Task: estimate the LDA (VWN) result for WFe3Si2 (space group P4/mmm) (+1.5% uniaxial strain along [100]).
Answer: density of states within about 0.2 eV of the Fermi energy 0.524 states/eV per atom

Q: What does DFT-PBEsol give for Nb3B4 (space group Immm)?
A: The density of states within about 0.2 eV of the Fermi energy is 0.295 states/eV per atom.

Q: What does DFT-r2SCAN give for Ni3N (space group P6322) (+2.4% biaxial strain in the (10-10) plane, other dimensions held)?
A: The density of states within about 0.2 eV of the Fermi energy is 0.611 states/eV per atom, the strain-induced change in total energy is 15.68 meV atom⁻¹ and the direction-averaged in-plane stress σ_ip (positive for tension) is 10.09 GPa.

Q: What does PBEsol+SOC give for CoAu2CuSn2 (space group Immm) (remark: not the ground state)?
A: The density of states within about 0.2 eV of the Fermi energy is 0.630 states/eV per atom, the maximum spin magnetic moment on a single atom is 0.847 μB and the largest magnitude of the atomic orbital moment μ_L is 0.103 μB.

Q: What does DFT-PBEsol give for PtIn2 (space group Fm-3m) (biaxial ε_∥ = +2.4%, (111) plane)?
A: The density of states within about 0.2 eV of the Fermi energy is 0.387 states/eV per atom, the mean magnitude of the group velocity on the Fermi surface is 11.09 10⁵ m/s and the direction-averaged in-plane stress σ_ip (positive for tension) is 3.251 GPa.

Task: estimate the BLYP result for Ti3WRu2 (space group P4/mmm).
Answer: density of states within about 0.2 eV of the Fermi energy 0.668 states/eV per atom

Q: What does WC give for Ni3Sn (space group I4/mmm) (biaxial ε_∥ = -1%, (110) plane)?
A: The density of states within about 0.2 eV of the Fermi energy is 0.635 states/eV per atom and the mean magnitude of the group velocity on the Fermi surface is 4.038 10⁵ m/s.

Task: estimate the HISS+SOC result for La2Rh3Ni (space group R-3m).
Answer: density of states within about 0.2 eV of the Fermi energy 0.423 states/eV per atom